First-principles data

Formula & Case & Theory & Remark & Δ(2γ_int) per solute atom in the Rice-Wang model, solute at its most stable site on either fracture surface (negative = embrittling) [eV] & W$_{sep}$(segregated) − W$_{sep}$(clean), solute at the lowest-energy site on either fracture surface [J m-2] \\
\hline
Mn at the Σ19 symmetric tilt grain boundary of bcc Mo with boundary plane (116) and tilt axis [1$\bar{1}$0] & area per solute atom of 0.61 nm² & r2SCAN meta-GGA & only its sign was checked against measurements & -0.59 & -0.15 \\
zirconium at the Σ13 (320)[001] symmetric tilt boundary of face-centered cubic Cu & area per solute atom of 0.69 nm² & r2SCAN meta-GGA & only its sign was checked against measurements & 0.83 & 0.19 \\